Task: estimate the optB88-vdW result for C2 In2 Ta1 V3 (P3m1).
Answer: E_f -0.39 eV/atom

Q: What does DFT-HSE06 give for O2 Te1 (Fdd2)?
A: The calculated E_gap is 4.46 eV.
In experiments on O2 Te1 (P41212), the optical gap is 3.5 eV.

Task: estimate the DFT-PBEsol result for Ge5 S1 Se2 Te2 (R3m).
Answer: V/N 22.6 Å^3/atom

Q: What does DFT-r2SCAN give for Ba1 F8 Pb3 (Pm-3m)?
A: The me* is 1.04 m_0.

Task: estimate the PBEsol+SOC result for Ga1 Sn1 Sr2 (Amm2).
Answer: N(E) within ~0.2 eV of EF 0.417 states/eV per atom and average vF 3.456 10⁵ m/s

Task: estimate the DFT-PBEsol result for Ir1 Pt1 W2 (I4/mmm).
Answer: N(E) within ~0.2 eV of EF 0.594 states/eV per atom, average vF 5.169 10⁵ m/s, isotropic shear modulus μ (Hill approximation) 195.6 GPa, VRH Young's modulus 494.0 GPa, C11 502.5 GPa and C12 315.5 GPa

Q: What does DFT-HSE06 give for Al3 In2 P4 Sb1 (R3m) (+2% (11-20) biaxial strain, out-of-plane dimension fixed)?
A: The average nearest-neighbour interatomic distance is 2.483 angstrom, the shortest bond length from Al to its first coordination sphere is 2.395 angstrom and the maximum distance from Al to its first-shell neighbors is 2.704 angstrom.

Q: What does vdW-DF2 give for Ag1 Ta2 W2 (I4/mmm) (same cell size and shape as Ta2W2Ru)?
A: The lowest zone-center optical phonon frequency (negative if imaginary) is 97.85 cm⁻¹.

Task: estimate the DFT-HSE06 result for H6 Na1 Ru1 Y1 (F-43m).
Answer: calculated E_gap 3.96 eV

Task: estimate the GFN1-xTB (tight binding) result for ordered Ge0.125Si0.875 (Cm) (-0.8% (001) biaxial strain) (remark: without LO-TO splitting).
Answer: top zone-centre optical mode 452 cm⁻¹

Task: estimate the DFT (LDA) result for C6 Nb1 Si5 (P3m1).
Answer: E_f -0.11 eV/atom

Task: estimate the rMS-RPBEl result for Al1 Au1 S2 (C2/c).
Answer: E_f -0.63 eV/atom